First-principles data

According to ωB97X-D3(BJ), gaseous Ta(NtBu)(NH2)⁺ (doublet, cation of: amido(tert-butylimido)tantalum) has a minimum Ta–N distance between central atom and ligand of 1.712 Å, a maximum Ta–N distance (central atom to ligand) of 1.915 Å and a N–Ta–N angle of 100 deg.
According to LAK on r²SCAN geometries, an In atom (bonded to 6 O at 2.03 to 2.61 Å) in amorphous In-Ga-Zn oxide (In:Ga:Zn = 3:2:1) (defect-free, quenched sample 1) (remark: such values missed their lab check, which had only other elements; a learned potential made the glass) has a C_Q (e²qQ/h) of ¹¹⁵In of -347 MHz.
At the rev-vdW-DF2//r²SCAN+rVV10 level, the removal of one surface atom as SiF4(g) on β-Si3N4(0001) with 6.0 F and 6.0 NH per nm², after adsorbing 2.7 HF per nm² (1.50 nm² cell) (remark: not checked against measurements; a rebuilt layer, which a real surface needn't reach; an upper bound) shows a lowest-energy removal cost among the sites examined, any ligands taken off the surface of -0.09 eV.
At the r²SCAN+rVV10 level, the reaction MoO2Br2 → MoOBr2* + O* on bare C54-TiSi2(001) (1.57 nm² cell) (remark: other bonds change too; the slab has a lower form) shows a dTS(Mo–O) of the bond cleaved in the reaction of 2.85 Å and a lower limit of the transition-state imaginary frequency of 141 1/cm.